Calculated properties

crystal & case & method & remark & result \\
\hline
the reaction Rh(CH3C(O)CHC(CH2)O)(cod)* → Rh(cod)* + CH3C(O)CHC(CH2)O* on Rh(211) & cod: 1,5-cyclooctadiene & optB88-vdW//rev-vdW-DF2 & the same calculation in rev-vdW-DF2 missed its lab check & forward barrier E$_{a}$,fwd, referenced to the adsorbed reactant 0.71 eV \\
CHNCH* fragmentation step giving HCN* + CH* on a CoAl(110) slab with an Al/Co mixed termination & - & rev-vdW-DF2 & this method missed its lab check & forward barrier E$_{a}$,fwd, referenced to the adsorbed reactant 0.50 eV \\
dissociation of adsorbed Cu(CH$_{3}$C(O)CHC(CH$_{2}$)O) into Cu* and CH$_{3}$C(O)CHC(CH$_{2}$)O* on Cu(111) & - & rev-vdW-DF2 & this method missed its lab check & forward barrier E$_{a}$,fwd, referenced to the adsorbed reactant 0.62 eV \\
reaction Ru(EtCp)(dmpd)* → Ru(CH3C(CH)CHC(CH2)CH3)(EtCp)* + H* on Ru(10-15) & dmpd: 2,4-dimethylpentadienyl & optB88-vdW//rev-vdW-DF2 & the same calculation in rev-vdW-DF2 missed its lab check & forward barrier E$_{a}$,fwd, referenced to the adsorbed reactant 0.38 eV; E$_{a}$,app (from the gas-phase reactant) -3.79 eV \\
reaction Ti(N(CH3)2)2Cl* → Ti(N(CH3)2)2* + Cl* on Al-terminated γ-TiAl(110) & - & RPBE//rev-vdW-DF2 & may include the slab's own magnetism & forward barrier E$_{a}$,fwd, referenced to the adsorbed reactant 0.42 eV \\
reaction CH2N* → HCN* + H* on Si-terminated ZrSi2(021) (axes c < a < b) & - & RPBE//rev-vdW-DF2 & - & forward barrier E$_{a}$,fwd, referenced to the adsorbed reactant 1.27 eV \\
the reaction Ni(iPr-amd)2* → Ni(CH3CH(CH3)NC(CH3)NC(CH3)CH3)(iPr-amd)* + H* on Ni-terminated δ-Ni2Si(100) (axes b < a < c) & iPr-amd: N,N'-diisopropylacetamidinate & rev-vdW-DF2 & this method missed its lab check; the barrier may be too low, as DFT didn't follow the whole path & forward barrier E$_{a}$,fwd, referenced to the adsorbed reactant 0.90 eV; E$_{a}$,app (from the gas-phase reactant) -2.30 eV \\
dissociation of adsorbed SiF$_{3}$ into SiF$_{2}$* and F* on Si-terminated TaSi$_{2}$(10$\bar{1}$2) & - & RPBE//rev-vdW-DF2 & the top lies below the separated reactants or products & forward barrier E$_{a}$,fwd, referenced to the adsorbed reactant 0.26 eV \\
CH$_{2}$NC* fragmentation step giving CH$_{2}$* + CN* on an W(110) slab & - & RPBE//rev-vdW-DF2 & - & forward barrier E$_{a}$,fwd, referenced to the adsorbed reactant 0.60 eV \\
the reaction N2H4* → 2 NH2* on Mo(111) & - & rev-vdW-DF2 & this method missed its lab check & forward barrier E$_{a}$,fwd, referenced to the adsorbed reactant 0.26 eV; E$_{a}$,app (from the gas-phase reactant) -1.22 eV \\
bond-breaking step that turns adsorbed SiHF$_{3}$ into adsorbed SiHF$_{2}$ plus fluorine adatom on Co/Si-terminated CoSi(100) & - & r²SCAN+rVV10//rev-vdW-DF2 & the same calculation in rev-vdW-DF2 missed its lab check; the slab's lower magnetic state isn't used & forward barrier E$_{a}$,fwd, referenced to the adsorbed reactant 0.56 eV; E$_{a}$,app (from the gas-phase reactant) -0.87 eV \\
the reaction SiBr3N(CH3)2* → N(CH3)2* + SiBr3* on Si-terminated C49-TiSi2(021) (axes a < c < b) & - & rev-vdW-DF2 & this method missed its lab check; only an estimate, as no saddle converged & forward barrier E$_{a}$,fwd, referenced to the adsorbed reactant 1.33 eV; E$_{a}$,app (from the gas-phase reactant) 0.59 eV \\
the reaction cyclo[CH2CH2CH2CHCH]* → cyclo[CH2CH2CHCHCH]* + H* on Si-terminated Mo5Si3(110) & - & optB88-vdW//rev-vdW-DF2 & the same calculation in rev-vdW-DF2 missed its lab check & forward barrier E$_{a}$,fwd, referenced to the adsorbed reactant 0.99 eV; E$_{a}$,app (from the gas-phase reactant) -0.56 eV \\
bond-breaking step that turns adsorbed TiH(NH$_{2}$) into adsorbed Ti(NH$_{2}$) plus hydrogen adatom on N/Ti-terminated TiN(100) & - & RPBE//rev-vdW-DF2 & - & forward barrier E$_{a}$,fwd, referenced to the adsorbed reactant 1.73 eV \\
the reaction CH3C(O)CC(CH3)O* → CH3C(C)O* + CH3CO* on Ru/Si-terminated CsCl-type RuSi(110) & - & rev-vdW-DF2 & this method missed its lab check & forward barrier E$_{a}$,fwd, referenced to the adsorbed reactant 1.01 eV \\
reaction CNH2* → NH2* + C* on Si-terminated hexagonal MoSi2(10-11) & - & optB88-vdW//rev-vdW-DF2 & the same calculation in rev-vdW-DF2 missed its lab check & forward barrier E$_{a}$,fwd, referenced to the adsorbed reactant 1.29 eV \\
CHC* → C2* + H* on Co(0001) & - & r²SCAN+rVV10//rev-vdW-DF2 & the same calculation in rev-vdW-DF2 missed its lab check & forward barrier E$_{a}$,fwd, referenced to the adsorbed reactant 1.28 eV \\
Al(CH$_{3}$)Cl* dissociation into AlCl* and CH$_{3}$* on the Al-terminated θ-CuAl$_{2}$(001) surface & - & rev-vdW-DF2 & this method missed its lab check & forward barrier E$_{a}$,fwd, referenced to the adsorbed reactant 0.65 eV \\
the reaction SiHOC(CF3)(CHC(CF3)(O))* → SiOC(CF3)(CHC(CF3)(O))* + H* on Ir(211) & - & RPBE//rev-vdW-DF2 & the saddle has no imaginary mode on a rigid slab; the saddle is mainly another motion than the bond's breaking & forward barrier E$_{a}$,fwd, referenced to the adsorbed reactant 0.00 eV \\
CH$_{3}$Cl* → CH$_{3}$* + Cl* step on the Si-terminated PtSi(011) slab (axes b < a < c) & - & r²SCAN+rVV10//rev-vdW-DF2 & the same calculation in rev-vdW-DF2 missed its lab check & forward barrier E$_{a}$,fwd, referenced to the adsorbed reactant 0.42 eV; E$_{a}$,app (from the gas-phase reactant) 0.00 eV \\
surface reaction CH$_{2}$OH(a) → CH$_{2}$(a) + OH(a) on NiSi(010) terminated by both Ni and Si atoms (cell with b < a < c) & - & optB88-vdW//rev-vdW-DF2 & the same calculation in rev-vdW-DF2 missed its lab check & forward barrier E$_{a}$,fwd, referenced to the adsorbed reactant 0.41 eV \\
*CH$_{3}$CCCCH$_{3}$ → *CH$_{3}$CC + *CH$_{3}$C on the Al-terminated (100) facet of RuAl & - & optB88-vdW//rev-vdW-DF2 & the same calculation in rev-vdW-DF2 missed its lab check; the saddle has no imaginary mode on a rigid slab & forward barrier E$_{a}$,fwd, referenced to the adsorbed reactant 1.46 eV \\
the reaction Si2* → 2 Si* on Si-terminated NbSi2(10-12) & - & rev-vdW-DF2 & this method missed its lab check; the saddle has no imaginary mode on a rigid slab & forward barrier E$_{a}$,fwd, referenced to the adsorbed reactant 0.55 eV \\
bond scission in SiBr$_{2}$* yielding SiBr* + Br* on Si-terminated TiSi(210) (axes chosen so that b < c < a) & - & RPBE//rev-vdW-DF2 & - & forward barrier E$_{a}$,fwd, referenced to the adsorbed reactant 0.15 eV; E$_{a}$,app (from the gas-phase reactant) -1.49 eV \\